DFT results

[r2SCAN+rVV10] triclinic C19H12F5NO2S (space group #2): nitrogen 2p occupation number per atom = 3.9, normalized first moment of the occupied N 2p projected density of states about the VBM = -5.65 eV, sulfur 3p occupation number per atom = 1.5, normalized first moment of the occupied S 3p projected density of states about the VBM = -7.65 eV, fluorine 2p occupation number per atom = 5.2, normalized first moment of the occupied F 2p projected density of states about the VBM = -6.69 eV
[r2SCAN+U] monoclinic K2NpSnCl8 (space group #10): unsigned on-site spin magnetic moment (Np, w/ SOC) = 2.73 μB, net spin magnetisation including spin-orbit coupling = 2.87 μB per formula unit